[r²SCAN] Mn4Co3Ni (P4/mmm, tetragonal): longitudinal wave speed cL in a polycrystal = 6.478 km/s, transverse elastic wave velocity in the polycrystal = 3.680 km/s, elastic Debye temperature θD = 536.5 K
[HSEsol] Ti5Co2 (C2/c, monoclinic) (remark: doubtful: the average over energy may be far from the value at the Fermi level itself, and can even change the other way): electronic density of states near the Fermi level (within about 0.4 eV) = 0.397 states/eV per atom